crystal & space group & method & result \\
\hline
C$_{4}$H$_{8}$CrO$_{5}$ & C2/c & r2SCAN+U+rVV10 & magnetic moment 0.00 μB per atom \\
BaNiCo2F8 & P-1 & r2SCAN+U & mean spins with what they induce (Ni) 2 μB; mean spins with what they induce (Co) 3 μB \\